Simulation summary

Crystal	Symmetry	System	Method	Remark	Result
HfC	Fm-3m	Sb on C's site	PBEsol on r2SCAN geometries	not checked against measurements	solution energy (against bulk Sb and diamond) 5.96 eV
H_i near the SiO2/Si0.75Ge0.25(110) interface, Si0.75Ge0.25 coherently strained to Si	-	2.2 Å into the Si0.75Ge0.25 from interface 1, 2 Si neighbours at charge +1, 1 Si at charge -1	hybrid DFT (HSE06)	one site in one model; this method missed its lab check	effective correlation energy U (charge 0) 0.33 eV
the aqueous cleavage of the Si-C bond of Si(OH)2F-CH3 (a cluster model of a low-k organosilicate) by OH⁻ with N(CH3)4⁺	-	3 further explicit waters, etchant at 1 mol/L, its parts already together, associative path	LC-ωPBE-D3(BJ)/SMD//B3LYP-D4	this method missed its lab check; the change with temperature is unreliable; B3LYP-D4 and ωB97M-V disagree, so the saddle may be misplaced	log10 of the Eyring rate per bond in s⁻¹ (80 °C, 1 mol/L of preassociated etchant) -7.6
bare Ti(0001) surface	-	ordered monolayer of the thiol C10H5F17S (R-SH → RS* + ½ H2, R = 1H,1H,2H,2H-perfluorodecyl), 2.69 molecules/nm², 1 per cell	rev-vdW-DF2	this kind of calculation missed its lab check; r2SCAN+rVV10's magnetism here may be an artefact; such changes were mostly too negative; without spin, though the layer may be magnetic	change in work function on coating -0.89 eV
gas-phase dissociative ionization e⁻ + LaH(iPr)2 → La(iPr)2⁺ + H + 2 e⁻	-	-	r2SCAN-D4//ωB97X-D3(BJ)	not checked against measurements	thermochemical threshold energy at 0 K 7.24 eV
Mo(C6H6)* → Mo* + C6H6* step on silicon-terminated Mo5Si3(110)	-	-	harmonic transition-state theory on RPBE//rev-vdW-DF2	only an estimate, as no saddle converged	log10 of the forward rate constant in s⁻¹ (200 °C) -15.3; log10 of the forward rate constant in s⁻¹ (300 °C) -10.4; log10 of the forward rate constant in s⁻¹ (400 °C) -6.9
uptake of one C2H5NO2 by [TaO(OH)4(H2O)]⁻ in water, releasing 2 H2O and forming [TaO(C2H4NO2)(OH)3]⁻	-	ligand, in any protonation state: acetohydroxamate	LC-ωPBE-D3(BJ)/SMD//B3LYP-D4 with no outer waters	not checked against measurements, and ωB97M-V/SMD's mean absolute error on binding constants is 9.3 log units	log10 of the equilibrium constant at 25 °C 8.9
missing O atom with Cl added, near the boundary of amorphous ZrO2 on amorphous Al2O3	-	0.1 Å deep in a-Al2O3, measured from interface 1	DFT (r2SCAN)	one site in one model; includes a wider rearrangement of the stack; a lower structure may be missing; not checked against measurements	passivation reaction energy (negative if exothermic) exchanging atoms with Cl2 molecules (Fermi level at mid-gap of amorphous ZrO2) -1.20 eV; passivation reaction energy (negative if exothermic) from HCl, releasing 1/2 H2 (Fermi level at mid-gap of amorphous ZrO2) -0.23 eV
a-InGaO (In:Ga = 3:1)	-	Ga atom (bonded to 4 O; 2.89 Å from the defect) at an O vacancy (charge 0; the missing O was bonded to 4 In; nearest metals In at 1.7 Å, In at 2.3 Å, In at 2.6 Å, In at 2.7 Å and Ga at 2.9 Å)	DFT (r2SCAN)	such values missed their lab check; a learned potential made the glass; it may ionize in a larger cell	quadrupole coupling C_Q of ⁷¹Ga 21.7 MHz; field-gradient asymmetry η 0.26
Si(OH)F-Si bond along an edge of a ten-atom silicon cage with H caps, as on Si(100), under aqueous H2O2/F⁻ oxidation	-	multi-step oxidation pathway, 3 extra explicit waters, 1 mol L⁻¹ pre-associated etchant	ωB97M-V/C-PCM//B3LYP-D4	this method missed its lab check	Gibbs energy barrier at 25 °C (largest rise from the reactants or any minimum reached first) 33.8 kJ/mol; log10 of the Eyring rate per bond in s⁻¹ (25 °C, 1 mol/L of preassociated etchant) 6.9
adsorbed CH3NC(CH2)NCH2 on the Al/Cu-terminated (001) facet of the η2 phase of CuAl (lattice parameters a > c > b)	-	-	r2SCAN+rVV10//rev-vdW-DF2	the same calculation in rev-vdW-DF2 missed its lab check	formation energy (against CH4(g), NH3(g) and H2(g)) 4.14 eV
a-InZnO (In:Zn = 1:3)	-	O atom (bonded to 4 Zn; 3.70 Å from the defect) at interstitial H (charge -1; as a hydroxyl; nearest metals In at 2.4 Å, In at 2.5 Å, Zn at 2.6 Å, Zn at 2.8 Å and In at 3.0 Å)	DFT (r2SCAN)	such values missed their lab check; a learned potential made the glass; it may ionize in a larger cell; metals trap two of the electrons, and in HSE06 such forms are almost never as stable as charge +1	quadrupole coupling C_Q of ¹⁷O 3.12 MHz; field-gradient asymmetry η 0.23
an extra Ir atom in amorphous GeSe2	-	charge +2, Fermi level at mid-gap, mean over cells' lowest sites	r2SCAN+rVV10 on r2SCAN geometries	not checked against measurements; a learned potential made the glass; the guest binds to a flaw of the glass in some cells	solution energy (against bulk Ir) 0.75 eV; solution energy (against a free Ir atom) -6.83 eV
4H-silicon carbide	P63mc	Sc_Si–Vac_Si center, both defects at cubic (k) sites of the Si sublattice, net magnetic moment 1 μB when the charge is 0 and 2 μB when it is -1	hybrid DFT (HSE06)	the same atoms are lower as another defect; the spin is unsure; may be a broken-symmetry spin state	mass-weighted displacement ΔQ between the charge states (0/-1) 0.93 amu^½ Å; largest displacement of an atom between the charge states (0/-1) 0.15 Å
yttrium and vanadium co-doped Hf0.5Zr0.5O2, antipolar orthorhombic phase (Pbca), at 9.38% and 9.38% of cation sites, respectively	-	unstressed, disorder represented by a single Hf13Zr13Y3V3O64 quasirandom cell	r2SCAN+rVV10	-	volume per cation site 33.12 Å³
wurtzite aluminum nitride	-	point defect Co_Al, charge 0, spin 2, about Cs symmetry, nucleus: Al with 4 N at 1.88 to 1.90 Å, 3.12 Å from the atom with the most spin, mean of 2 alike	DD-PBE0 on HSE06 geometries	the isotropic part lacks core polarization	isotropic ²⁷Al hyperfine coupling a 1.36 MHz; axial ²⁷Al hyperfine coupling b (A∥ = a + 2b) 0.65 MHz